First-principles data

At the MACE-MPA-0 (machine-learned potential) level, Al3SbAs2 in P3m1 (-1.5% biaxial strain in the (0001) plane) shows an E_strain of 4.693 meV per atom and an average of the two in-plane principal stresses (tension taken as positive) of -2.025 GPa. According to PBEsol, tetragonal ordered CdS₀.₅Se₀.₅ in P4̄m2 (+4.5% biaxial strain in the (001) plane, other dimensions held) (remark: doubtful) has an E_strain of 34.13 meV per atom. At the r2SCAN level, tetragonal VIr (+1.5% biaxial strain in the (001) plane) (remark: doubtful) shows an E_strain of 8.806 meV per atom. According to PET-OMat-S+D3(BJ) (machine-learned potential), monoclinic ordered Hf₀.₅Zr₀.₅O₂ in P2₁/m (+0.8% biaxial strain in the (001) plane) has an E_strain of 1.253 meV per atom and an average of the two in-plane principal stresses (tension taken as positive) of 2.208 GPa.